Computed values

| Formula | Symmetry | Case | Functional | Remark | Isotropic hyperfine coupling constant of ¹⁷⁷Hf [MHz] | Dipolar ¹⁷⁷Hf hyperfine coupling constant T (A∥ = a_iso + 2T) [MHz] |
|---|---|---|---|---|---|---|
| HfO2 | Pca21 | fluorine–nitrogen defect pair (F(O)–N(O)), charge +1, spin 1/2, on the O site with 3 Hf at a mean 2.10 Å and the O site with 3 Hf at a mean 2.10 Å, about C1 symmetry, nucleus: Hf with 6 O at 2.03 to 2.28 Å and 1 N at 2.20 Å, 2.2 Å from the atom with the most spin | r2SCAN on HSE06 geometries | the electron may be partly the host's own; the isotropic part lacks core polarization | -22.6 | -0.47 |